Calculations on Rb4Si2GeCS2 (space group Cm) (+2.4% uniaxial strain along [100], other dimensions held) with PBE yield an average distance from each atom to its closest neighbor of 2.578 Å, a shortest center-to-vertex distance in the Si coordination polyhedron of 1.816 Å and a distance from silicon to the furthest atom in its first coordination sphere of 1.816 Å.
Calculations on gold dialuminide (space group Fm-3m) (lattice parameters set to AuIn₂ values) with PBEsol yield an average distance from each atom to its closest neighbor of 2.829 Å and an average Al-site bond length (4 nearest neighbors) of 2.829 Å.
With PBEsol, we obtain for a two-dimensional crystal of tungsten(IV) selenide (lattice parameters set to TiSe₂ values) an average distance from each atom to its closest neighbor of 2.559 Å, a height difference Δz between the highest and lowest atoms of 3.198 Å and an average W-site bond length (6 nearest neighbors) of 2.559 Å.
Calculations on In2GaSe3 (space group P-3m1) (on the lattice of In2GaTe3) with PBEsol yield an average distance from each atom to its closest neighbor of 2.946 Å and an average Se-site bond length (6 nearest neighbors) of 3.020 Å.
With LDA, we obtain for a two-dimensional crystal of indium sesquitelluride (biaxially strained in plane by +2.25%) an average distance from each atom to its closest neighbor of 2.904 Å, a height difference Δz between the highest and lowest atoms of 6.804 Å, a shortest center-to-vertex distance in the Te coordination polyhedron of 2.850 Å and a distance from tellurium to the furthest atom in its first coordination sphere of 3.120 Å.
With PBEsol, we obtain for MnPd₂Sb (space group Fm-3m) (lattice parameters set to MnNi₂Sb values) an average distance from each atom to its closest neighbor of 2.585 Å and an average Pd-site bond length (8 nearest neighbors) of 2.585 Å.
Calculations on TaNb₄CN₄ (space group Amm2) ([010], [100] shear strain component = +1.5%) with r²SCAN yield an average distance from each atom to its closest neighbor of 2.216 Å, a shortest center-to-vertex distance in the Ta coordination polyhedron of 2.195 Å and a distance from tantalum to the furthest atom in its first coordination sphere of 2.243 Å.
Calculations on MoCo (space group R-3m) ((0001) plane strained biaxially by +1.5%, remaining dimensions unchanged) with PBE yield an average distance from each atom to its closest neighbor of 2.671 Å, a shortest center-to-vertex distance in the Mo coordination polyhedron of 2.671 Å and a distance from molybdenum to the furthest atom in its first coordination sphere of 2.714 Å.
Calculations on HfTiSi₂ (space group Pmc2₁) ((001) plane strained biaxially by +1.5%, remaining dimensions unchanged) with PBE yield an average distance from each atom to its closest neighbor of 2.568 Å, a shortest center-to-vertex distance in the Ti coordination polyhedron of 2.673 Å and a distance from titanium to the furthest atom in its first coordination sphere of 2.829 Å.
With r²SCAN, we obtain for PbMg₂SeTe₂ (space group Cm) (lattice parameters set to PbCd₂SeTe₂ values) an average distance from each atom to its closest neighbor of 2.758 Å and an average Mg-site bond length (4 nearest neighbors) of 2.782 Å.
With PBEsol, we obtain for vanadium(IV) oxide (space group P4₂/mnm) (lattice parameters set to SnO₂ values) an average distance from each atom to its closest neighbor of 2.040 Å and an average V-site bond length (6 nearest neighbors) of 2.062 Å.
Calculations on ZrTiN₂ (space group P4/mmm) ((001) plane strained biaxially by +2.4%, remaining dimensions unchanged) with PBE yield an average distance from each atom to its closest neighbor of 2.217 Å, a shortest center-to-vertex distance in the Ti coordination polyhedron of 2.217 Å and a distance from titanium to the furthest atom in its first coordination sphere of 2.281 Å.
With PBE+D3(BJ), we obtain for SbB₂As₃ (space group P-6m2) (-2% (0001) biaxial strain) (remark: doubtful: the k-mesh, or the interpolation on it, may be too coarse) an average distance from each atom to its closest neighbor of 2.197 Å, a shortest center-to-vertex distance in the Sb coordination polyhedron of 2.695 Å and a distance from antimony to the furthest atom in its first coordination sphere of 2.695 Å.
With PBEsol, we obtain for Mn₂Ni₄ZnGe (space group C2/m) (+2.4% uniaxial deformation along [001], cell otherwise fixed) an average distance from each atom to its closest neighbor of 2.490 Å, a shortest center-to-vertex distance in the Mn coordination polyhedron of 2.484 Å and a distance from manganese to the furthest atom in its first coordination sphere of 2.682 Å.
With PBE, we obtain for ZrHf₃Si₄ (space group Pm) ((001) plane strained biaxially by +2.4%, remaining dimensions unchanged) an average distance from each atom to its closest neighbor of 2.647 Å, a shortest center-to-vertex distance in the Zr coordination polyhedron of 2.762 Å and a distance from zirconium to the furthest atom in its first coordination sphere of 2.940 Å.
With PBEsol, we obtain for LiMn4O8 (space group R-3m) (+2% uniaxial strain along [0001], other dimensions held) an average distance from each atom to its closest neighbor of 1.926 Å, a shortest center-to-vertex distance in the O coordination polyhedron of 1.892 Å and a distance from oxygen to the furthest atom in its first coordination sphere of 1.927 Å.